{"formula": "aluminum arsenide", "case": "(110)-oriented film, about 10 Å thick, with N for the outermost As", "xc": "BLYP+D3(BJ)", "work function [eV]": 4.3}
{"formula": "orthorhombic chromium tetraboride", "sg": "Pnnm", "case": "(010) slab, 10.9 Å film", "xc": "r2SCAN", "work function [eV]": 6.0}
{"formula": "trigonal zirconium ditelluride", "sg": "P-3m1", "case": "2D sheet, 2 layers", "xc": "LDA", "work function [eV]": 5.2}
{"formula": "trigonal PtNi2Cu2Al5", "sg": "P3m1", "case": "(11-20) slab, 4.0 Å film", "xc": "LDA", "work function [eV]": 4.7}
{"formula": "hexagonal titanium aluminide", "sg": "P-6m2", "case": "(11-20) slab, 10.1 Å film", "xc": "PBEsol", "work function [eV]": 3.1}
{"formula": "L10 PdAu", "sg": "P4/mmm", "case": "(110) slab, 10.0 Å film", "xc": "r2SCAN", "work function [eV]": 5.3}
{"formula": "fluorite-type CoSi2", "sg": "Fm-3m", "case": "(111) surface, 15.3 Å film", "measured": "CoSi2 (Fm-3m): work function 4.55 eV (polycrystal)", "xc": "LDA", "work function [eV]": 5.3}
{"formula": "trigonal HfTa2C3", "sg": "P-3m1", "case": "(10-10) slab, 5.5 Å film", "xc": "PBE", "work function [eV]": 4.6}